Task: estimate the r2SCAN+rVV10 and r2SCAN result for Ag₂BaGeS₂Se₂ in C2.
Answer: Fröhlich polaron coupling constant for holes 1.20, E_bind of the hole polaron 24 meV, polaronic hole mass 0.51 mₑ and average LO phonon energy 20 meV